According to HSE06 defect energies in mass action, GaSe, doped with 10^17.8 cm⁻³ Zn, grown at 900 °C with anion share 0.9 (remark: in holes, at the solubility limit) has a log10 of the doping limit per cm³ of 16.22.
According to DFT-HSE06, fourfold vacancy beside Ti in HfO2 at Δμ(O) = −3.8 eV (remark: Fermi level 2 eV below the conduction edge) has a formation energy of 2.44 eV.
According to DFT-r2SCAN, the tetragonal RbYNi₄As₄ (001) surface (P4/nmm) (another cut, no spin) has a surface energy of 0.53 J/m2.
At the DFT-r2SCAN level, tetragonal LuNi₂B₂C (I4/mmm) shows a density of 8.68 g/cm³, an energy above competing phases of -19 meV/atom, a cohesive energy of 6.16 eV/atom and a states at Fermi level of 0.55 per eV per atom.